Calculated properties

With r²SCAN, we obtain for the 193Ir Mössbauer spectrum of MgHf5Ir6 (Immm) an average isomer shift relative to Ir metal of 0.98 mm/s.

With r²SCAN, we obtain for LaMg9Ga3 (C2/m) a heat of formation of -0.19 eV per atom.

Calculations on La2AgSn (Fm-3m) with r²SCAN yield a real relative permittivity (n² − k²) at 633 nm of 1.5 and an imaginary permittivity ε″ at 633 nm of 19.

Calculations on CaSiB (P-6m2) with r²SCAN yield a Ca 3d PDOS at E_F (states/eV/Ca atom) of 0.48, a Si 3p PDOS at E_F (states/eV/Si atom) of 0.14 and a B 2p PDOS at E_F (states/eV/B atom) of 0.19.

Calculations on Y2CoRuSi2 (P-4m2) with r²SCAN yield a bare conduction-electron plasma energy E_p of 3.24 eV, a minimum unscreened ħω_p over polarizations of 3.13 eV, a ħω of the lowest plasmon of 16.97 eV, a solar absorptance of an opaque sample of 47 %, a visible light transmission (VLT) through a 10 nm film of 30 % and a hyperbolic bandwidth of 0.00 eV.

With r²SCAN+rVV10, we obtain for RaPoI (Immm) a splitting of the top two valence bands of 0.09 eV.

With r²SCAN+rVV10, we obtain for V2CSe2 (R-3m) an average interband ε₂ between 800 and 2500 nm of 20.

Calculations on LaRhGa3 (Cmcm) with r²SCAN yield a 400–700 nm absorption cross section per volume of a sphere in water in the small-particle limit of 15 μm²/μm³ and a 700–1350 nm absorption cross section per volume of a sphere in water in the small-particle limit of 5.5 μm²/μm³.